Simulation summary

Ba2Ga3Sn [Pmm2], Sb substituting for Sn, 1 in 4 | OFR2 | density of states within about 0.4 eV of the Fermi level: 0.451 states/eV per atom
Mo₃Zn [No. 223], vanadium-for-Mo substitution, substituted fraction x = 1/24 | DFT-HSE06 | density of states within about 0.4 eV of the Fermi level: 0.567 states/eV per atom
ZrPd₆In [No. 123] | DFT-r2SCAN | density of states within about 0.4 eV of the Fermi level: 0.352 states/eV per atom
Ti₅AlSb₂ [No. 15], V_Al×, 32-atom supercell | DFT-HSE06 | density of states within about 0.4 eV of the Fermi level: 0.638 states/eV per atom
Sc₃RuAl₃Sn₂ [No. 189], Lu_Sc, substituted fraction x = 1/9 | DFT-PBEsol | density of states within about 0.4 eV of the Fermi level: 0.357 states/eV per atom
Mo₂CSi [No. 187], Nb_Mo, substituted fraction x = 1/18 | DFT-PBEsol | density of states within about 0.4 eV of the Fermi level: 0.525 states/eV per atom
Cu8Al3 [C2/m] | r2SCAN+D3(BJ) | density of states within about 0.4 eV of the Fermi level: 0.264 states/eV per atom
Ti₂Ir₂CoCuAl₂ [No. 115], V_Cu×, 32-atom supercell | DFT-r2SCAN | density of states within about 0.4 eV of the Fermi level: 0.489 states/eV per atom | spin polarisation near the Fermi level: 32.71 % | net spin moment of the cell: 5.138 μB | largest spin moment on one atom: 1.448 μB
MnCo₃Al₂ [No. 164], Zn_Al (site 3 of 3), substituted fraction x = 1/12 | DFT-r2SCAN (remark: doubtful) | density of states within about 0.4 eV of the Fermi level: 0.479 states/eV per atom | spin polarisation near the Fermi level: 33.87 % | net spin moment of the cell: 26.11 μB | largest spin moment on one atom: 3.205 μB
Mg₇In₂Ga [No. 156] | DFT-r2SCAN | density of states within about 0.4 eV of the Fermi level: 0.339 states/eV per atom
TaTi₂C₃ [No. 164] | DFT-r2SCAN | density of states within about 0.4 eV of the Fermi level: 0.241 states/eV per atom
Hf3Ti2W [Cmmm] | r2SCAN-L | density of states within about 0.4 eV of the Fermi level: 1.488 states/eV per atom
WPt5 [R32], neutral Pt vacancy (next to 10 Pt and 2 W), 24-atom cell | N12-SX | density of states within about 0.4 eV of the Fermi level: 0.586 states/eV per atom
TaSn₃Se₈ [No. 164], Se_Sn× (site 2 of 2), 36-atom supercell | HLE17 | density of states within about 0.4 eV of the Fermi level: 0.238 states/eV per atom
Ag₂TcI₆ [No. 148], Bi_Tc, substituted fraction x = 1/4 | DFT-r2SCAN | density of states within about 0.4 eV of the Fermi level: 0.791 states/eV per atom
CsEuF3 [Pm-3m] | DFT-HSE06 | density of states within about 0.4 eV of the Fermi level: 0.001 states/eV per atom | largest spin moment on one atom: 6.835 μB